Calculations on the reaction SiCl4(g) + H* → SiCl3* + HCl(g) (exchange with a surface group; the two bonds swap partners) at a surface Sn atom next to Ge on Ge(001) surface with a 2×1 surface unit cell and H termination (2.56 nm² simulation cell) with r2SCAN+rVV10 yield a zero-point vibrational contribution to the energy of reaction, from isolated reactants to isolated products of -0.02 eV. Calculations on the reaction Al-O + H2S → Al-SH + H-O of one molecule with one Al-O bond in glassy LaAlO3 (at a representative 1.76 Å Al–O bond, with the attacked Al coordinated by 4 O, and the leaving O by 2 Al and 1 La at 120° and 134° to that bond) with r2SCAN+rVV10 (remark: a learned potential made the glass; other bonds change too; the molecule falls apart with no barrier; the attacked bond doesn't fully break) yield a zero-point energy correction to the reaction energy (relative to the free gas and the empty glass) of 0.19 eV. With r2SCAN+rVV10, we obtain for the reaction Si-O + NH3 → Si-NH2 + H-O of one molecule with one Si-O bond in glassy Zn2SiO4 (one site chosen for a low-lying TS, bond length 1.63 Å, attacked Si neighbors: 4 O, leaving O neighbors: 1 Si + 2 Zn, angles to the bond: 112°, 141°) (remark: a learned potential made the glass; other bonds change too; the attacked bond doesn't fully break; includes a lasting rearrangement of the glass) a zero-point energy correction to the reaction energy (relative to the free gas and the empty glass) of 0.13 eV. With r2SCAN+rVV10, we obtain for the reaction O-AlCl2* + N2H4 → O-AlCl(NHNH2)* + HCl (co-reactant's ligand exchange; following O-H* + AlCl3 → O-AlCl2* + HCl; the grafted Al is bonded to one O and one OH of the surface) on OH-terminated α-cristobalite SiO2(101) with 4.9 OH nm⁻² as single silanols (computational cell spanning 1.63 nm^2) a vibrational zero-point energy of the separated products relative to the separated reactants of -0.09 eV. With r2SCAN+rVV10, we obtain for the reaction Si-O + HBr → Si-Br + H-O of one molecule with one Si-O bond in OSG (SiCOH) with one methyl group per three Si atoms (modeled as Si30C10O55H30) (single 1.62 Å bond picked for low TS energy, attacked Si 4-fold coordinated by O, leaving O 2-fold coordinated by Si, bond angle at that O 122°) (remark: the glass is a bond-switching model; the attacked bond doesn't fully break) a zero-point energy correction to the reaction energy (relative to the free gas and the empty glass) of 0.13 eV. Calculations on the etch step (*Si)Si(OH)3 + HF(g) → *SiH + SiF(OH)3(g) (HF breaking the last Si-Si back bond; once the site has reacted with 2 H2O) on H-covered Si(110) with one adatom bound to each topmost Si (lateral cell size: 1.25 nm²) with r2SCAN+rVV10 (remark: may include the relief of strain in an etched pit) yield a vibrational zero-point energy of the separated products relative to that of the separated reactants of 0.00 eV. With r2SCAN+rVV10, we obtain for the reaction Hf-N + HCl → Hf-Cl + H-N of one molecule with one Hf-N bond in amorphous Hf2Si2O5N2 (at one 2.01 Å bond picked for a low transition state, with the attacked Hf bonded to 3 O and 2 N, and the leaving N to 4 Hf at angles of 96°, 103° and 151° to the bond) (remark: a learned potential made the glass; other bonds change too; the molecule falls apart with no barrier; the attacked bond doesn't fully break) a zero-point energy correction to the reaction energy (relative to the free gas and the empty glass) of 0.16 eV. Calculations on the reaction TiCl4 → TiCl3* + Cl* (dissociative adsorption) on clean Nb(110) (1.23 nm² simulation cell) with r2SCAN+rVV10 (remark: a structure isn't fully relaxed) yield a ZPE correction to the reaction energy, separated reactants → product of 0.02 eV. Calculations on the etch step (*N)SiF3 + HF(g) → *NH + SiF4(g) (HF breaking the last Si-N back bond; once the site has reacted with 2 HF; the site also has a dative bond to *NH2) on amorphous Si3N4 with NH2 and NH surface densities of 4.3 and 4.3 nm⁻² (pentacoordinate Si, starting bonds 1.61/1.61/1.63 Å to F and 1.73/2.15 Å to N, dissociation of the 1.73 Å bond, 1.16 nm² per cell) with r2SCAN+rVV10 (remark: its edge-sharing tetrahedra may be unusually reactive; one patch of a glass that a learned potential made; one site of one small amorphous model; the surface is metastable, as it has a lower form) yield a vibrational zero-point energy of the separated products relative to that of the separated reactants of 0.06 eV. With r2SCAN+rVV10, we obtain for the etch step F2(g) → F (on 1 Ge) + F (on 1 Si) (F2 breaking its F-F bond) on clean, dimer-reconstructed Si0.5Ge0.5(100) with buckled dimers in a p(2×2) cell (lateral cell size: 1.22 nm²) (remark: one random arrangement of the alloy) a zero-point energy correction to the reaction energy relative to the separated reactants of 0.07 eV. Calculations on the reaction Si-O + HCl → Si-Cl + H-O of one molecule with one Si-O bond in amorphous HfSiO4 (at one 1.61 Å bond picked for a low transition state, with the attacked Si bonded to 4 O, and the leaving O to 1 Si and 1 Hf at an angle of 109° to the bond) with r2SCAN+rVV10 (remark: a learned potential made the glass; other bonds change too; the molecule splits at another bond first; the attacked bond doesn't fully break) yield a zero-point energy correction to the reaction energy (relative to the free gas and the empty glass) of 0.14 eV. Calculations on the reaction O-Ti(NMe2)3* → O-TiH(NMe2)2* + MeN=CH2 (β-hydride elimination; following O-H* + Ti(NMe2)4 → O-Ti(NMe2)3* + HNMe2; the grafted Ti is bonded to one O of the surface) on hydroxylated (001) surface of anatase TiO2, bearing 4.7 terminal OH groups per square nanometre (1.28 nm² simulation cell) with r2SCAN+rVV10 (remark: the starting surface has a lower form) yield a ZPE(separated products) − ZPE(initial state) of -0.21 eV. With r2SCAN+rVV10, we obtain for the etch step (*NH)2(*O)Si(OH) + H2O(g) + H2O(g) → (*NH)2Si(OH)2 + *OH + H2O(g) (H2O breaking the Si-O back bond, with a second H2O as the proton's relay) on a-Si2N2O slab carrying 1.7 NH2, 3.4 OH and 3.4 NH per nm² of surface (central Si with r(Si–O) = 1.62, 1.66 Å and r(Si–N) = 1.70, 1.73 Å before reaction, scissile bond 1.66 Å, A_cell = 1.18 nm²) (remark: its edge-sharing tetrahedra may be unusually reactive; one patch of a glass that a learned potential made; one site of one small amorphous model; the surface is metastable, as it has a lower form) a vibrational zero-point energy of the separated products relative to that of the separated reactants of 0.08 eV. With r2SCAN+rVV10, we obtain for the reaction Si-O + CH3OH → Si-OCH3 + H-O of one molecule with one Si-O bond in organosilicate glass (SiCOH) with CH2 as a quarter of its bridges (modelled as Si32C16O48H32) (at one 1.62 Å bond picked as typical, with the attacked Si bonded to 3 O and 1 C, and the leaving O to 2 Si at an angle of 143° to the bond) (remark: the glass is a bond-switching model; other bonds change too) a zero-point energy correction to the reaction energy (relative to the free gas and the empty glass) of 0.10 eV. With r2SCAN+rVV10, we obtain for the reaction Ga-O + HBr → Ga-Br + H-O of one molecule with one Ga-O bond in glassy InGaZnO4 (one site chosen for a low-lying TS, bond length 2 Å, attacked Ga neighbors: 5 O, leaving O neighbors: 2 Ga + 2 In, angles to the bond: 93°, 100°, 121°) (remark: a learned potential made the glass; other bonds change too; the molecule falls apart with no barrier; the attacked bond doesn't fully break; includes a lasting rearrangement of the glass) a zero-point energy correction to the reaction energy (relative to the free gas and the empty glass) of 0.17 eV. Calculations on the reaction Cl* + H* → HCl(g) (recombinative desorption) at two top atoms that face each other across a trough (Ge-Cl and Ge-H) on otherwise H-covered Ge(110) (1.36 nm² cell) with r2SCAN+rVV10 yield a ZPE(separated products) − ZPE(initial state) of -0.06 eV.